Simulation summary

Formula, Space group, System, Method, Remark, Result
Sr₂CaMgCl₈, Cmmm, "biaxial ε∥ = +2%, (100) plane", DFT-HSE06, -, distance from Cl to its farthest first-shell neighbor 2.984 Å; (100) out-of-plane strain -1.089 %
C₄H₂₀B₄Cl₂N₂O₆, P1̄, at a pressure of 2 GPa, HSE06+D3, -, distance from Cl to its farthest first-shell neighbor 2.134 Å; relative volume variation -11.53 %
AlSeCl, Pmmn, at a pressure of 1 GPa, HSE06+D3, -, distance from Cl to its farthest first-shell neighbor 2.349 Å; relative volume variation -4.240 %
SbCl₅, P2₁/c, at a pressure of 3 GPa, r²SCAN+D3(BJ), -, distance from Cl to its farthest first-shell neighbor 2.589 Å; relative volume variation -14.16 %
Cs₂GeClBr₃, Immm, "biaxial ε∥ = -3%, (001) plane", DFT-HSE06, -, distance from Cl to its farthest first-shell neighbor 2.587 Å; (001) out-of-plane strain 1.574 %
C₆Cl₂N₂S₄, P2₁/c, "biaxial ε∥ = -1.2%, (001) plane", HSE06+D3, -, distance from Cl to its farthest first-shell neighbor 1.701 Å
C₁₂H₃₆Cl₁₂O₆S₆Tc₃, P1̄, -, r²SCAN+rVV10, doubtful: two programs disagree under rVV10, distance from Cl to its farthest first-shell neighbor 3.058 Å
Ce₂O₂Cl₅, Cmmm, "biaxial ε∥ = -2.25%, (010) plane", DFT-r2SCAN, -, distance from Cl to its farthest first-shell neighbor 3.494 Å; (010) out-of-plane strain 1.042 %
N₃Cl, Cmc2₁, at a pressure of 2 GPa, HSE06+D3, -, distance from Cl to its farthest first-shell neighbor 1.716 Å; relative volume variation -15.54 %
Ag₂SnCl₆, R3̄, "biaxially strained by -3% in the (0001) plane, cell otherwise fixed", r²SCAN+D3(BJ), doubtful, distance from Cl to its farthest first-shell neighbor 2.976 Å
C10H5ClO3, P-1, at 4 GPa, r²SCAN+D3(BJ), -, distance from Cl to its farthest first-shell neighbor 1.727 Å; relative volume variation -15.27 %
Ge4Zn2O4Br3Cl, P1, at 4 GPa, r²SCAN+rVV10, -, distance from Cl to its farthest first-shell neighbor 2.440 Å; relative volume variation -9.061 %